r²SCAN predicts that Cl substituting for S in Ti7As2S2 (space group Imm2) (1 in 6) has a near-Fermi-level density of states (DOS, window half-width ≈ 0.4 eV) of 0.610 states/eV per atom.

HISS predicts that Ag at the Pt position (next to 12 Pt) in Pt3Ru2 (space group R-3m) (substitution level 1/21) has a near-Fermi-level density of states (DOS, window half-width ≈ 0.4 eV) of 0.739 states/eV per atom.

LDA predicts that neutral Pu on the Rh site in Rh3Pu (space group Pm-3m) (32-atom supercell) has a near-Fermi-level density of states (DOS, window half-width ≈ 0.4 eV) of 2.154 states/eV per atom, a spin polarization around the Fermi energy of 68.09 %, a total spin moment per cell of 31.08 Bohr magnetons and a largest local magnetic moment (spin contribution) of 4.054 Bohr magnetons.

HSE06 predicts that a neutral Sn monovacancy (site 1 of 3) in Sn6Ta6La (space group P6/mmm) (26-atom supercell) has a near-Fermi-level density of states (DOS, window half-width ≈ 0.4 eV) of 0.415 states/eV per atom.

LAK gives a neutral Hf monovacancy in Al3NiHf2 (space group R-3m) (24-atom supercell) a near-Fermi-level density of states (DOS, window half-width ≈ 0.4 eV) of 0.621 states/eV per atom.

HSE06 predicts that a neutral Sc monovacancy in RuSc2MgC (space group P4/mmm) (30-atom supercell) has a near-Fermi-level density of states (DOS, window half-width ≈ 0.4 eV) of 0.320 states/eV per atom.

r2SCAN+rVV10 gives a neutral N interstitial in PdPt2V (space group P4/mmm) (32-atom supercell) a near-Fermi-level density of states (DOS, window half-width ≈ 0.4 eV) of 0.875 states/eV per atom, a spin polarization around the Fermi energy of 52.33 %, a total spin moment per cell of 11.99 Bohr magnetons and a largest local magnetic moment (spin contribution) of 1.694 Bohr magnetons.

HSE06 predicts that HfTiCN (space group P4mm) has a near-Fermi-level density of states (DOS, window half-width ≈ 0.4 eV) of 0.221 states/eV per atom.

SG4 gives Bi at the Ga position in rock-salt GaTe (substitution level 1/27) (remark: doubtful) a near-Fermi-level density of states (DOS, window half-width ≈ 0.4 eV) of 0.477 states/eV per atom.

r²SCAN gives a neutral Pt monovacancy in Ga4Pd3Pt (space group R3) (32-atom supercell) a near-Fermi-level density of states (DOS, window half-width ≈ 0.4 eV) of 0.278 states/eV per atom.

PBEsol predicts that a neutral N monovacancy in Mo2TaCN2 (space group P-6m2) (24-atom supercell) has a near-Fermi-level density of states (DOS, window half-width ≈ 0.4 eV) of 0.355 states/eV per atom.

PBEsol predicts that N at the C position (site 1 of 3) in Ge7Si4C3 (space group Cm) (substitution level 1/9) (remark: doubtful: it relaxed to a cell whose proportions differ from the given one's by over 8%) has a near-Fermi-level density of states (DOS, window half-width ≈ 0.4 eV) of 0.132 states/eV per atom.

PBEsol predicts that CuMgPI (space group Pmm2) has a near-Fermi-level density of states (DOS, window half-width ≈ 0.4 eV) of 0.461 states/eV per atom, an arithmetic mean of the Voigt and Reuss shear moduli of 7.01 GPa, a Hill-averaged Young's modulus of 19.94 GPa and a ν_VRH of 0.423.

HSE06 gives FeZr6Si2 (space group P31m) a near-Fermi-level density of states (DOS, window half-width ≈ 0.4 eV) of 0.850 states/eV per atom.

HSE06 gives Cu at the Pt position in Ni3Pt2 (space group I4/mmm) (substitution level 1/10) (remark: doubtful: the cells may be in different spin or electronic states, so their differences needn't come from the stated change) a near-Fermi-level density of states (DOS, window half-width ≈ 0.4 eV) of 0.346 states/eV per atom, a spin polarization around the Fermi energy of -23.43 %, a total spin moment per cell of 16.45 Bohr magnetons and a largest local magnetic moment (spin contribution) of 1.231 Bohr magnetons.

r²SCAN predicts that a neutral Sn monovacancy in Sn2Pd (space group Fm-3m) (24-atom supercell) has a near-Fermi-level density of states (DOS, window half-width ≈ 0.4 eV) of 0.395 states/eV per atom.

HSE06 predicts that Zr at the Co position in Co2B (space group I4/mcm) (substitution level 1/16) has a near-Fermi-level density of states (DOS, window half-width ≈ 0.4 eV) of 0.213 states/eV per atom, a spin polarization around the Fermi energy of 20.00 %, a total spin moment per cell of 21 Bohr magnetons and a largest local magnetic moment (spin contribution) of 1.855 Bohr magnetons.

r²SCAN gives HfSb2 (space group P4/nmm) a near-Fermi-level density of states (DOS, window half-width ≈ 0.4 eV) of 0.321 states/eV per atom.

HSE06 predicts that neutral Pd on the Au site in ZnAu2Pd9 (space group P4/mmm) (24-atom supercell) has a near-Fermi-level density of states (DOS, window half-width ≈ 0.4 eV) of 0.804 states/eV per atom.

r2SCAN+D3(BJ) predicts that Nb2TaHfS8 (space group C2/m) has a near-Fermi-level density of states (DOS, window half-width ≈ 0.4 eV) of 0.358 states/eV per atom.

r2SCAN+rVV10 predicts that In7Ni3 (space group Im-3m) has a near-Fermi-level density of states (DOS, window half-width ≈ 0.4 eV) of 0.270 states/eV per atom.

TASK predicts that TaSi2C3 (space group Cmc2_1) has a near-Fermi-level density of states (DOS, window half-width ≈ 0.4 eV) of 0.202 states/eV per atom.

r²SCAN predicts that Ba2LaTi2O7 (space group I4/mmm) has a near-Fermi-level density of states (DOS, window half-width ≈ 0.4 eV) of 0.311 states/eV per atom.

r²SCAN gives a neutral Zn monovacancy in ZnAg2AsS4 (space group I-4) (32-atom supercell) a near-Fermi-level density of states (DOS, window half-width ≈ 0.4 eV) of 0.284 states/eV per atom.

MS-PBEl gives inverse Heusler CoMn2Ge (space group F-43m) (remark: doubtful) a near-Fermi-level density of states (DOS, window half-width ≈ 0.4 eV) of 0.481 states/eV per atom, a spin polarization around the Fermi energy of 84.33 % and a largest local magnetic moment (spin contribution) of 3.132 Bohr magnetons.

HSE06 predicts that Ni3CuRu2W2 (space group Fmmm) has a near-Fermi-level density of states (DOS, window half-width ≈ 0.4 eV) of 0.521 states/eV per atom, an arithmetic mean of the Voigt and Reuss shear moduli of 115.2 GPa, a Hill-averaged Young's modulus of 303.6 GPa, a mixing enthalpy with respect to P4/mmm WRuNi2 and P4/mmm WRuCu2 of 14.55 meV/atom, a ν_VRH of 0.318 and an aggregate compressional wave velocity VP of 5.680 km/s.

r2SCAN+SOC predicts that Ti3HfC2N2 (space group R-3m) has a near-Fermi-level density of states (DOS, window half-width ≈ 0.4 eV) of 0.316 states/eV per atom.

PBEsol gives Ga at the Zn position (14-fold site) in Zn4NiRh3 (space group P4/mmm) (6.25% Ga doping) a near-Fermi-level density of states (DOS, window half-width ≈ 0.4 eV) of 0.594 states/eV per atom.

r2SCAN+SOC gives Zn at the Ga position in GaInAg2Ca4 (space group R-3m) (substitution level 1/4) a near-Fermi-level density of states (DOS, window half-width ≈ 0.4 eV) of 0.591 states/eV per atom.

rev-vdW-DF2 gives a neutral Ag monovacancy (site 1 of 3) in Zn6Ag5Au (space group P-1) (24-atom supercell) (remark: doubtful: the k-mesh, or the interpolation on it, may be too coarse) a near-Fermi-level density of states (DOS, window half-width ≈ 0.4 eV) of 0.263 states/eV per atom.

OFR2 predicts that MoV3Ta2 (space group R-3m) has a near-Fermi-level density of states (DOS, window half-width ≈ 0.4 eV) of 0.769 states/eV per atom.

r2SCAN+SOC predicts that a neutral W monovacancy (site 2 of 3) in W5Nb11 (space group Pm-3m) (32-atom supercell) has a near-Fermi-level density of states (DOS, window half-width ≈ 0.4 eV) of 1.020 states/eV per atom.